{"formula": "orthorhombic (Pca2_1) Hf0.5Zr0.5O2(001) ferroelectric capacitor with Ti-terminated TiN(111) electrodes at zero bias", "case": "8 cation planes thick, ordered alloy, rock-salt TiN strained to fit the film, single domain, polarization counted from cubic fluorite, with Sn in place of all the outermost cations at its top interface, polarized away from the top interface, at the interface that the polarization points toward", "xc": "r2SCAN+rVV10", "remark": "not checked against measurements; an interface reacted; the film became distorted at an interface; the film reconstructed here", "areal number density of film O to electrode Ti contacts [per nm²]": 22.7, "shortest O(film)–Ti(electrode) distance [angstrom]": 2.08, "mean separation of film O and electrode Ti atoms in contact across the interface [angstrom]": 2.18, "areal number density of film Hf to electrode Ti contacts [per nm²]": 11.4, "shortest Hf(film)–Ti(electrode) distance [angstrom]": 2.88, "mean separation of film Hf and electrode Ti atoms in contact across the interface [angstrom]": 3.22}
{"formula": "a shorted capacitor of tetragonal (P42/nmc) ZrO2 (100) between N-ended TiN(111) electrodes", "case": "8 cation planes thick, clamped to the polar phase's lattice, pseudocubic indices, fourfold axis in the plane along the polar phase's long axis, rock-salt TiN strained to fit the film, abrupt single-domain model, at the wider of its two interfaces", "xc": "r2SCAN+rVV10", "remark": "not checked against measurements; an electrode reconstructed; the film reconstructed here", "areal number density of film O to electrode Ti contacts [per nm²]": 3.8, "shortest O(film)–Ti(electrode) distance [angstrom]": 1.88, "mean separation of film O and electrode Ti atoms in contact across the interface [angstrom]": 1.89, "areal number density of film Zr to electrode N contacts [per nm²]": 3.8, "shortest Zr(film)–N(electrode) distance [angstrom]": 2.05, "mean separation of film Zr and electrode N atoms in contact across the interface [angstrom]": 2.21}